Calculated properties

When a S_O center in B1 MgO (charge +1, spin 1/2, about D2h symmetry, nucleus: Mg with 5 O at 1.94 to 2.14 Å and 1 S at 2.32 Å, 2.32 Å from the atom with the most spin, mean of 4 alike) is calculated with PBEsol on HSE06 geometries, the ²⁵Mg quadrupolar coupling constant C_Q is -5.99 MHz and the local spin population from Voronoi analysis is 0.009 electrons.